Simulation summary

Pb2GeCl6 in P212121 by r²SCAN+rVV10 => density 5.03 g/cm³, cohesive energy 3.28 eV/atom